CdZn$_2$HgS$_3$Se (space group No. 1) | PBEsol | conduction-band effective mass: 0.09 m_0
CdHg$_2$S$_3$ (space group No. 36) | MS1 | conduction-band effective mass: 0.05 m_0
Cu$_2$CdGeS$_4$ (space group No. 121) | r²SCAN | conduction-band effective mass: 0.14 m_0
monoclinic CaMnCl₆ (space group C2) | rVV10 | conduction-band effective mass: 1.57 m_0